{"compound": "AlN", "system": "Ti_Al-Ge_Al associate, charge +1, spin 1/2, about Cs symmetry", "method": "HSE06", "summed spin population Σρ(Al) [electrons]": 0.04, "summed spin population Σρ(Ge) [electrons]": 0.01, "summed spin population Σρ(N) [electrons]": 0.08, "summed spin population Σρ(Ti) [electrons]": 0.87}
{"compound": "bare (100) face of TiN", "system": "surface Ti atom (bonded to 5 N, and to Cl and Ti of the adsorbate; level with the adsorbate-free surface's top heavy atom) beside the adsorbed product of the step TiCl4 → TiCl3* + Cl*, coverage 0.86 per nm²", "method": "r2SCAN on r2SCAN+rVV10 geometries", "remark": "not fully relaxed in its magnetic state; the product may have lower forms", "Bader charge on Ti in the ground state [e]": 1.75, "final-state partial charge on Ti from Bader analysis, including the charge of the core hole [e]": 1.39, "on-site spin magnetic moment μ_s of Ti (ground state, no core hole) [Bohr magnetons]": 0.00, "local spin magnetic moment on Ti in the core-hole state [Bohr magnetons]": 0.25}
{"compound": "amorphous Al₂O₃ with 7.2×10¹⁴ F atoms/cm²", "system": "ligand transfer F* + SiBr4 → Br* + SiFBr3, which hands Br to a top Al atom (originally bonded to 2 O and 2 F), 1.11 nm² cell", "method": "ωB97M-V//r2SCAN+rVV10", "remark": "not checked against measurements; one patch of a glass that a learned potential made; the surface is metastable, as it has a lower form", "reactant adsorption energy before reaction (negative means binding) [eV]": -0.71, "energy of the separated products relative to the separated reactants [eV]": -0.32, "ΔE_rxn (separated reactants → adsorbed products, before desorption) [eV]": -0.73, "desorption energy of the product molecule [eV]": 0.41}
{"compound": "surface reaction SiH₂I₂_ad → SiHI₂_ad + H_ad on Si-terminated TaSi₂(101̄2) in the presence of 9.2 coadsorbed Cl per nm²", "system": "1.53 nm² cell", "method": "rev-vdW-DF2", "remark": "the layer has a lower arrangement that the search missed; the surface itself rearranges; counts from the reactant's rearranged layer; the top may be too high, as its layer is in a higher form than the reactant's; may include a further rebuilding of the surface; the layer is metastable", "breaking Si-H bond distance at the TS [Å]": 1.91, "imaginary frequency of the transition state (magnitude, rigid slab) [cm-1]": 862, "net atomic Bader charges summed over the adsorbate in the transition state [e]": -0.23, "ZPVE correction to the forward barrier height [eV]": -0.10}
{"compound": "non-crystalline In-Zn oxide of metal composition In:Zn = 1:3", "system": "Zn atom (neighbours O at 1.96, 2.05 and 2.08 Å; H at 1.75 Å; nearest metal Zn at 2.86 Å; 1.75 Å from the defect) at an O vacancy holding two H (charge 0; as two H on metals; the missing O was bonded to 3 In and 1 Zn; nearest metals In at 1.7 Å, Zn at 2.3 Å, In at 2.4 Å, In at 2.7 Å and In at 3.6 Å)", "method": "r²SCAN", "remark": "not checked against measurements; a learned potential made the glass; with the core hole its sign may differ", "initial-state ΔBE(Zn 1s) vs. the Zn mean in the defect-free film [eV]": 0.36, "Zn 1s binding energy shift in the initial-state approximation, relative to the same atom without the defect [eV]": 0.15}
{"compound": "subsurface interstitial F under the Si/Ti-terminated C54-TiSi₂(131) surface", "system": "axes a < b < c, the most weakly bound atom of an adsorbed layer of 5.4 F atoms/nm² (4 per cell), with the others left on the surface, most stable site up to 2.15 Å deep", "method": "rev-vdW-DF2", "smallest of the three fluorine vibration frequencies in the rigid-lattice approximation [cm-1]": 185, "F vibrational frequency (second highest of three modes, frozen lattice) [cm-1]": 290, "frequency ν of the stiffest of the three localized F modes with the host held fixed [cm-1]": 374}
{"compound": "dissociation of adsorbed SiH₃N(CH₃)₂ into adsorbed N(CH₃)₂ and SiH₃ on the Co/Si-terminated CoSi(100) surface bearing 1.9 cyclopentadienyl (Cp) per nm²", "system": "1.56 nm² cell", "method": "RPBE//rev-vdW-DF2", "remark": "it may split as it lands", "activation energy from the adsorbed reactant [eV]": 1.05}
{"compound": "amorphous In-Ga-Zn oxide (In:Ga:Zn = 3:1:1)", "system": "O atom (of those within 4 Å) whose 1s level changes most at an O vacancy (charge 0)", "method": "LAK ΔSCF on r2SCAN geometries", "remark": "not checked against measurements; a learned potential made the glass; some sites may ionize in a larger cell; some sites aren't minima in HSE06; some sites include a lasting rearrangement of the glass", "site-averaged O 1s CLS in 3-fold indium coordination (6 sites, site BE minus mean O BE in the defect-free film) [eV]": -0.42, "chemical shift of the O 1s binding energy with respect to its average in the defect-free film, averaged over the 4 O atoms bound to 3 In and 1 Ga [eV]": 0.57, "O 1s core-level shift (CLS) averaged over the 3 sites with 1 In, 1 Ga and 2 Zn as bonded neighbours, referenced to the mean O binding energy in the defect-free film [eV]": 0.35}
{"compound": "non-crystalline Ga-Zn oxide of metal composition Ga:Zn = 1:1", "system": "O atom (bonded to 1 Ga and 2 Zn at 1.81 to 2.05 Å), defect-free, quenched sample 3", "method": "r²SCAN", "remark": "such values missed their lab check; a learned potential made the glass", "oxygen-17 quadrupolar coupling C_Q [MHz]": 3.62, "electric field gradient asymmetry parameter": 0.81}
{"compound": "ligand-exchange reaction (COD)Pt(CH₃)₂ + SiH₂I₂ → (COD)Pt(CH₃)I + SiH₂ICH₃ in the gas phase", "system": "cod: 1,5-cyclooctadiene", "method": "PBE0-D3(BJ)//ωB97X-D3(BJ)", "remark": "not checked against measurements", "enthalpy of reaction at 298 K [kJ mol⁻¹]": -83.7}
{"compound": "α-cristobalite SiO2(101) with 2.4 OSiMe3 and 2.4 OH per nm²", "system": "reaction O-H* + WF6 → O-WF5* + HF (first ligand exchange), 1.63 nm² cell", "method": "HSE06-D3(BJ)//r2SCAN+rVV10", "calculated E_gap (thin slab, incl. surface states, before reaction) [eV]": 6.73, "highest occupied level of the slab relative to the vacuum level before the reaction [eV]": -7.51, "lowest unoccupied eigenvalue of the slab prior to the step (E_vac = 0) [eV]": -0.79, "calculated thin-slab band gap with surface states for the activated complex [eV]": 2.83, "calculated final-state band gap E_g of the thin slab (with surface states, without any gas-phase product) [eV]": 3.13, "post-reaction HOMO level of the slab relative to E_vac (any gaseous by-product removed) [eV]": -7.57}
{"compound": "amorphous oxide with a metal composition of In:Ga:Zn = 1:4:1", "system": "Ga atom (bonded to 4 O; 3.12 Å from the defect) at interstitial H (charge +1; as a hydroxyl; nearest metals Ga at 2.4 Å, Zn at 2.5 Å, Ga at 3.1 Å, Ga at 3.2 Å and Ga at 3.3 Å)", "method": "r²SCAN", "remark": "such values missed their lab check; a learned potential made the glass; includes a lasting rearrangement of the glass", "⁷¹Ga C_Q [MHz]": -18.2, "electric field gradient asymmetry parameter": 0.60}